Simulation summary

- (10-14) grain boundary of ruthenium whose interstitial holes 1 and 3 are both filled by O: LDA (CP2K, on a learned potential's structure, grid ry: 600, mesh ang: 28, transmission mesh ang: 130) specific resistance 0.771 fΩ m²
- a Σ11(113) grain boundary in Mo with its roomy atom taken out and its tight atom taken out: LDA (SIESTA, on a learned potential's structure, single-ζ) specific resistance 0.767 fΩ m²
- a Σ3(111) grain boundary in Cu with C in hole 3, in a 2-fold cell: r2SCAN (CP2K, on a learned potential's structure, mesh ang: 28, transmission mesh ang: 130) specific resistance 0.612 fΩ m²
- (11-23) GB in Ru (configuration 2) with interstitial C at site 1: r2SCAN (CP2K, on a learned potential's structure, mesh ang: 28, transmission mesh ang: 130) specific resistance 0.649 fΩ m²
- Cu Σ11(332) grain boundary: r2SCAN (CP2K, on a learned potential's structure, transmission mesh ang: 130) specific resistance 0.174 fΩ m²